crystal  space group  functional  result
La3AgSn2  #62  r2SCAN  mean Bader basin volume (La) 27.7 Å³; mean Bader basin volume (Ag) 26.0 Å³; mean Bader basin volume (Sn) 40.0 Å³
Sr2Au6In  #164  r2SCAN  nearest neighbours (Au–In) 2.79 Å; nearest neighbours (Sr–Au) 3.31 Å
Nb2SbO6  #15  HSE06  sizes of the largest moments within atomic spheres (Nb) 0.22 μB
SrMg5In2  Immm  r2SCAN  interband ε2 (3 eV) 11; interband ε2 (5 eV) 1.8